## eta-Ti3N2
WC results
density of states within about 0.4 eV of the Fermi level: 0.539 states/eV per atom

## Hf7TiC8 (P4/mmm), B substituting for C (site 1 of 4), 1 in 16
r2SCAN meta-GGA results
density of states within about 0.4 eV of the Fermi level: 0.155 states/eV per atom

## tetragonal ZrTa2Si2 (P4/mbm)
r²SCAN+SOC results
density of states within about 0.4 eV of the Fermi level: 0.285 states/eV per atom

## monoclinic La2Te5 (P2_1/m), Cl_Te defect (site 5 of 5), 1/20 substitution
r²SCAN+D4 results
density of states within about 0.4 eV of the Fermi level: 0.252 states/eV per atom

## Ca3Cu4Ga4 (I-43m)
DFT-LDA results
density of states within about 0.4 eV of the Fermi level: 0.457 states/eV per atom

## AgAl (Fd-3m)
HSE06 hybrid DFT results
density of states within about 0.4 eV of the Fermi level: 0.315 states/eV per atom

## monoclinic MgAg8Sn2 (C2/m)
DFT (PBEsol) results
density of states within about 0.4 eV of the Fermi level: 0.271 states/eV per atom
shear modulus (Hill average): 22.57 GPa
Young's modulus (Hill average): 62.75 GPa
Poisson's ratio (Hill average): 0.390
longitudinal speed of sound in a polycrystal: 3.643 km/s
transverse speed of sound in a polycrystal: 1.547 km/s

## monoclinic FePd8CuNi (Cm)
HSE06 hybrid DFT results
density of states within about 0.4 eV of the Fermi level: 0.388 states/eV per atom
spin polarisation near the Fermi level: -47.16 %
largest spin moment on one atom: 3.866 μB

## rhombohedral Ca2SnBiO6 (R3), H_i^{0} defect, supercell of 30 atoms
DFT (PBEsol) results
density of states within about 0.4 eV of the Fermi level: 0.102 states/eV per atom

## tetragonal LaRu2Zn2C (P4/mmm), B_C defect, 1/4 substitution
SOGGA results
density of states within about 0.4 eV of the Fermi level: 0.519 states/eV per atom

## trigonal TaMo3SSe7 (P3m1), S_i^{0} defect, supercell of 36 atoms
rev-vdW-DF2 results
density of states within about 0.4 eV of the Fermi level: 0.292 states/eV per atom

## Cr23C6 (Fm-3m), Ca substituting for Cr (12-fold site), 1 in 23
DFT-LDA results
density of states within about 0.4 eV of the Fermi level: 0.861 states/eV per atom

## orthorhombic La5Si3O (Fmmm), V_La^{0} defect (17-fold site), supercell of 36 atoms
DFT (PBEsol) results
density of states within about 0.4 eV of the Fermi level: 0.714 states/eV per atom

## trigonal ZrTaNb4N6 (P3m1), W_Nb defect (site 4 of 4), 1/16 substitution
DFT (PBEsol) results
density of states within about 0.4 eV of the Fermi level: 0.247 states/eV per atom

## Ti2Pt2Cu2InAl (P-4m2), W substituting for Ti (14-fold site), 1 in 8
HSE06 hybrid DFT results
remark: doubtful
density of states within about 0.4 eV of the Fermi level: 0.218 states/eV per atom

## EuAg4In8 (C2/m)
HSE06 hybrid DFT results
density of states within about 0.4 eV of the Fermi level: 0.280 states/eV per atom
spin polarisation near the Fermi level: 0.45 %
largest spin moment on one atom: 7.018 μB

## hexagonal AuCu5 (P-62m)
optB88-vdW results
density of states within about 0.4 eV of the Fermi level: 0.307 states/eV per atom

## orthorhombic molybdenum diphosphide (Cmc2_1), Ag_Mo defect, doped with 8.33% silver
r2SCAN meta-GGA results
density of states within about 0.4 eV of the Fermi level: 0.210 states/eV per atom

## rutile iridium(IV) oxide, Re_Ir defect, 1/8 substitution
rMS-RPBEl results
density of states within about 0.4 eV of the Fermi level: 0.458 states/eV per atom
spin polarisation near the Fermi level: -4.39 %
largest spin moment on one atom: 0.508 μB

## monoclinic CuIn2Bi2 (C2/c), In_i^{0} defect, supercell of 30 atoms
r2SCAN meta-GGA results
density of states within about 0.4 eV of the Fermi level: 0.382 states/eV per atom

## orthorhombic CdSn7O8 (Pmm2), V_Sn^{0} defect (site 3 of 4), supercell of 32 atoms
r2SCAN meta-GGA results
density of states within about 0.4 eV of the Fermi level: 0.126 states/eV per atom

## rhombohedral Nb3Ti5C8 (R3m)
HSE12s results
density of states within about 0.4 eV of the Fermi level: 0.200 states/eV per atom

## HfMoGe (P31m), Zr substituting for Hf, 1 in 9
DFT (PBEsol) results
density of states within about 0.4 eV of the Fermi level: 0.877 states/eV per atom

## Ni2Zn3Ge (Fd-3m), Fe substituting for Ni, 1 in 8
DFT (PBEsol) results
density of states within about 0.4 eV of the Fermi level: 0.388 states/eV per atom
spin polarisation near the Fermi level: -8.71 %
largest spin moment on one atom: 1.222 μB